DFT results

compound  symmetry  functional  remark  mixing energy relative to Au and Co in the Fm-3m structure [meV atom⁻¹]
CoAu3  Pm-3m  DFT (PBE)  not the ground state; doubtful: it includes the strain energy of another functional's geometry  249.4
CoAu  P4/mmm  SevenNet-0 (machine-learned potential)  doubtful: the cell and its end members may not have kept one structure  331.2